Computed values

| compound | system | method | remark | molecular adsorption energy (negative if bound) [eV] |
|---|---|---|---|---|
| amorphous HfO2 with 6.7 OH per nm² | tetrakis(dimethylamido)hafnium adsorbed on a full inhibitor layer of HCOOH (bound by HCOOH + OH* → CHO2* + H2O; 6.7 per nm²), 1.19 nm² cell | optB88-vdW//r2SCAN+rVV10 | not checked against measurements; one patch of a glass that a learned potential made | -1.37 |
| amorphous WO3, OH coverage 4.1 nm⁻² (native WOx model) | MoO2Cl2 adsorbed on a full inhibitor layer of trimethoxy(propyl)silane (bound by Si(nPr)(OMe)3 + H* → SiC5H13O2* + CH4O; 2.0 per nm²), less one molecule per cell,, surface cell area 1.46 nm² | optB88-vdW//r2SCAN+rVV10 | not checked against measurements; one patch of a glass that a learned potential made | -0.92 |
| bare W(110) surface | WF6 adsorbed, surface cell area 1.13 nm² | r2SCAN+rVV10 | a lower, reacted state exists | -2.19 |
| bare Pt(111) surface | tricarbonyl(trimethylenemethane)ruthenium adsorbed on a full inhibitor layer of pyridine (bound by pyridine → C5H4N* + ½ H2; 4.2 per nm²), less one molecule per cell,, surface cell area 1.67 nm² | rev-vdW-DF2//r2SCAN+rVV10 | not checked against measurements; it binds more strongly between the inhibitors | -0.46 |
| pristine TiN(100) | Mo(CO)6 adsorbed on a full inhibitor layer of CF3COOH (bound by CF3COOH → C2O2F3* + ½ H2; 5.6 per nm²), less one molecule per cell,, surface cell area 1.78 nm² | r2SCAN+rVV10 | not checked against measurements | -0.75 |
| amorphous Si3N4, surface groups: 4.3 NH2/nm² + 4.3 NH/nm² | bis(ethylcyclopentadienyl)ruthenium adsorbed on a full inhibitor layer of octylphosphonic acid (bound by OctPO3H2 + NH2* → PC8H18O3* + NH3; 4.3 per nm²), surface cell area 1.16 nm² | ωB97M-V//r2SCAN+rVV10 | not checked against measurements; one patch of a glass that a learned potential made; the slab has a lower form | -0.73 |
| model native oxide of Mo: a-MoO3, 4.1 OH nm⁻² | HfCl4 adsorbed on a full inhibitor layer of ethanol (bound by EtOH + OH* → C2H5O* + H2O; 3.4 per nm²), surface cell area 1.46 nm² | HSE06-D3(BJ)//r2SCAN+rVV10 | not checked against measurements; one patch of a glass that a learned potential made | -1.66 |
| Cu2O(100) with 5.6 bridging OH per nm² (a model of copper's native oxide), carrying the product of O-H* + Mo(MeCp)(CO)2(NO) → O-Mo(CO)2(NO)* + MeCpH | H2 adsorbed, surface cell area 1.43 nm² | HSE06-D3(BJ)//r2SCAN+rVV10 | not checked against measurements | -0.18 |
| bare Co(0001) surface | MoCl5 adsorbed on a full inhibitor layer of trimethoxy(propyl)silane (bound by Si(nPr)(OMe)3 → SiC6H15O3* + ½ H2; 1.4 per nm²), less one molecule per cell,, surface cell area 1.47 nm² | r2SCAN+rVV10 | not checked against measurements | -4.92 |
| α-cristobalite SiO2(101) slab terminated with OCH3 at 4.9 groups/nm² | RuO4 adsorbed, surface cell area 1.63 nm² | ωB97M-V//r2SCAN+rVV10 | not checked against measurements | -0.48 |
| bare Mo(110) surface | bis(cyclopentadienyl)dihydridomolybdenum adsorbed on a full inhibitor layer of acetic acid (bound by AcOH → C2H3O* + O* + ½ H2; 3.9 per nm²), surface cell area 1.54 nm² | rev-vdW-DF2//r2SCAN+rVV10 | not checked against measurements | -0.71 |
| AlN(0001) with 0.75 ML NH2 and 0.25 ML NH3 on the surface Al atoms, after the reaction N-H* + MoO2Br2 → N-MoO2Br* + HBr | H2 adsorbed, surface cell area 1.00 nm² | optB88-vdW//r2SCAN+rVV10 | not checked against measurements; the polar slab has an unscreened field; the precursor's own reaction is doubtful | -0.11 |
| Ge(100)-(2×1):H with one H per dimer atom | Si2H6 adsorbed, surface cell area 1.28 nm² | r2SCAN+rVV10 | not checked against measurements | -0.37 |
| bare Ru(0001) surface | tetrakis(dimethylamido)hafnium adsorbed on a full inhibitor layer of benzenethiol (bound by PhSH → C6H5S* + ½ H2; 1.9 per nm²), less one molecule per cell,, surface cell area 1.57 nm² | r2SCAN+rVV10 | not checked against measurements; the inhibitors move aside, over an unknown barrier | -2.86 |
| OH-terminated disordered RuO2 layer on Ru(0001) at 3.8 OH/nm², modelling native ruthenium oxide | tricarbonyl(trimethylenemethane)ruthenium adsorbed on a full inhibitor layer of pyridine (bound by pyridine → pyridine*; 1.9 per nm²), surface cell area 1.57 nm² | rev-vdW-DF2//r2SCAN+rVV10 | not checked against measurements; its electronic state is in doubt; one patch of a glass that a learned potential made; the reference layer relaxed to a lower form | -0.91 |
| a-TiO2 (4.1 OH/nm²) bearing O-MoOCl3* from O-H* + MoOCl4 → O-MoOCl3* + HCl | H2 adsorbed, surface cell area 1.46 nm² | HSE06-D3(BJ)//r2SCAN+rVV10 | not checked against measurements; one patch of a glass that a learned potential made | -0.08 |